First-principles data

GdScGe (I4/mmm), (100) surface, 4.2 Å film | HSE12s | magnetic moment 2.67 μB per atom
Fe4Co3 (R-3m) | HSEsol | magnetic moment 2.51 μB per atom
BaYb2NiO5, (100) film, about 7 Å thick, with Pt for the outermost Ni | MGGAC (remark: 4f moments left out) | magnetic moment 0.11 μB per atom
Rh3NiGa2 (P-3m1) | HSE06 hybrid DFT | magnetic moment 0.31 μB per atom
SrCuMnTe3 (010) surface (P21/m), thickness t = 8.3 Å | r2SCAN+rVV10 | magnetic moment 0.67 μB per atom
GdVO4, film, in (100) orientation,, thickness t ≈ 7 Å | EV93 | magnetic moment 1.17 μB per atom
MnFe3PtPd, film, in (110) orientation,, slab thickness of about 8 Å, indexed in the ordered cell, Mn atoms nearest the surface replaced with Ti | DFT (PBEsol) (remark: doubtful) | magnetic moment 1.09 μB per atom
GdAuSn (P63mc) | HISS | magnetic moment 2.34 μB per atom
TiPd3Zn2 (110) surface (P4/mmm), thickness t = 8.1 Å | r2SCAN+D3(BJ)-ATM | magnetic moment 0.18 μB per atom
CrSeBr (P3m1), sheet, 2 layers | r2SCAN+rVV10 | magnetic moment 1.00 μB per atom
MnNiGe (001) surface (Pnma), thickness t = 7.0 Å | HSE06 hybrid DFT | magnetic moment 1.27 μB per atom
Fe3Pt2Ni (010) surface (C2/m), thickness t = 7.9 Å | r2SCAN+rVV10 | magnetic moment 1.80 μB per atom
USiS (P4/nmm) | r2SCAN meta-GGA | magnetic moment 0.61 μB per atom
RuNi2Cu (11-20) surface (R3m), thickness t = 5.1 Å | DFT (PBEsol) (remark: doubtful) | magnetic moment 0.32 μB per atom
Fe2IrAl3 (110) surface (P4/mmm), thickness t = 8.2 Å | HSE06 hybrid DFT | magnetic moment 0.88 μB per atom
SmTl (Pm-3m), (110) surface, 11.0 Å film | DFT (PBEsol) | magnetic moment 3.04 μB per atom
MnTa2F12 (P-1) | SOGGA | magnetic moment 0.33 μB per atom
ZrMn2B2 (100) surface (I4/mmm), thickness t = 10.1 Å | DFT (PBEsol) | magnetic moment 0.54 μB per atom
VTe2 (R3m), 2D slab, 1 monolayer | HSE06+D3(BJ) | magnetic moment 0.33 μB per atom
HfVO4, film, in (001) orientation,, thickness ≈ 10 Å, indexed as {110} in the underlying tetragonal cell | DFT (PBEsol) | magnetic moment 0.17 μB per atom
MoSn2O6 (P42/mnm) | HSE06 hybrid DFT | magnetic moment 0.22 μB per atom
alpha-Fe2O3 (11-20) surface (R-3c), thickness t = 4.7 Å | r2SCAN meta-GGA | magnetic moment 1.60 μB per atom
CoPdNi3 (R3m), (11-20) surface, 7.6 Å film | DFT (PBEsol) | magnetic moment 0.84 μB per atom
MnCuGa (P63/mmc) | r2SCAN meta-GGA | magnetic moment 1.21 μB per atom
K2AgVCl6 (10-10) surface (P-3m1), thickness t = 5.9 Å | DFT (PBEsol) | magnetic moment 0.20 μB per atom
BaSr2CrF8 (P-1), (110) surface, 3.5 Å film | HSE06 hybrid DFT | magnetic moment 0.33 μB per atom
Zr2Ti2CrN5 (110) surface (I4mm), thickness t = 8.7 Å | AM05 (remark: not the ground state) | magnetic moment 0.28 μB per atom
MnGeCl4 (C2/m) | PBEsol+SOC | magnetic moment 0.83 μB per atom
VNbO4 (P-421m) | r2SCAN meta-GGA | magnetic moment 0.33 μB per atom
ordered Hf0.5Zr0.5CoNiIn (P-4m2) | HSE12s | magnetic moment 0.64 μB per atom
MnFePt2Ni7 (Cm) | DFT (PBEsol) | magnetic moment 0.99 μB per atom
Ta2Mn (001) surface (I4/mmm), thickness t = 4.8 Å | r2SCAN+SOC | magnetic moment 0.26 μB per atom